Computed values

| Compound | Space group | Theory | Result |
|---|---|---|---|
| tetragonal BaCaLaBiO6 | P4_2/nnm | r²SCAN shifted to the HSE06 gap | refractive index at 589 nm (across c) 2.08; refractive index at 589 nm (along c) 2.04 |
| orthorhombic FrAgUSe3 | Cmcm | r²SCAN+rVV10 shifted to the HSE06 gap | refractive index at 589 nm (along a) 2.67; refractive index at 589 nm (along b) 2.31; refractive index at 589 nm (along c) 2.84 |
| monoclinic C14H10IN | Cc | r²SCAN+rVV10 shifted to the HSE06 gap | refractive index at 589 nm (along b) 1.83; refractive index at 589 nm (at 29° from a) 1.88; refractive index at 589 nm (at 39° from c) 2.11 |
| monoclinic CeBrCl3 | C2/m | r²SCAN+rVV10 shifted to the HSE06 gap | refractive index at 589 nm (along b) 2.89; refractive index at 589 nm (at 16° from c) 3.10; refractive index at 589 nm (at 57° from a) 3.50 |
| monoclinic Cs2NaInI4 | P2/m | r²SCAN+rVV10 shifted to the HSE06 gap | refractive index at 589 nm (nearly perpendicular to the ab plane) 1.99; refractive index at 589 nm (along b) 2.01; refractive index at 589 nm (at 9° from a) 2.02 |
| trigonal CsLiPtBr6 | P312 | r²SCAN+rVV10 shifted to the HSE06 gap | refractive index at 589 nm (across c) 2.17; refractive index at 589 nm (along c) 2.08 |
| triclinic C40H28N2NiO6 | P-1 | r²SCAN+rVV10 shifted to the HSE06 gap | refractive index at 589 nm (at 34° from a) 1.70; refractive index at 589 nm (at 33° from c) 2.09; refractive index at 589 nm (at 18° from b) 2.75 |
| C12H14AgN7O3 | C2/c | r²SCAN+rVV10 shifted to the HSE06 gap | refractive index at 589 nm (at 43° from a) 1.66; refractive index at 589 nm (at 24° from c) 1.90; refractive index at 589 nm (along b) 2.06 |
| trigonal InAl2F9 | P321 | r²SCAN shifted to the HSE06 gap | refractive index at 589 nm (across c) 1.40; refractive index at 589 nm (along c) 1.41 |
| K5CoO2Se | P4/mmm | r²SCAN+rVV10 shifted to the HSE06 gap | refractive index at 589 nm (across c) 2.01; refractive index at 589 nm (along c) 1.80 |
| Rb2CuZnF6 | I4/mmm | r²SCAN shifted to the HSE06 gap | refractive index at 589 nm (across c) 1.54; refractive index at 589 nm (along c) 1.49 |
| alpha-silver metavanadate | - | r²SCAN shifted to the HSE06 gap | refractive index at 589 nm (at 16° from c) 2.15; refractive index at 589 nm (along b) 2.33; refractive index at 589 nm (at 37° from a) 2.52 |
| rhombohedral NpCl6 | R-3 | r²SCAN+rVV10 shifted to the HSE06 gap | refractive index at 589 nm (across c) 2.38; refractive index at 589 nm (along c) 2.39 |
| BiGa2AlSe6 | C2/c | r²SCAN shifted to the HSE06 gap+SOC | refractive index at 589 nm (nearly perpendicular to the bc plane) 2.91; refractive index at 589 nm (along b) 3.10; refractive index at 589 nm (at 9° from c) 3.76 |
| monoclinic YbP5O14 | C2/c | r²SCAN shifted to the HSE06 gap | refractive index at 589 nm (perpendicular to the bc plane) 1.53; refractive index at 589 nm (along b) 1.54; refractive index at 589 nm (along c) 1.56 |
| EuHf(BO3)2 | R-3 | r²SCAN shifted to the HSE06 gap | refractive index at 589 nm (across c) 1.84; refractive index at 589 nm (along c) 1.80 |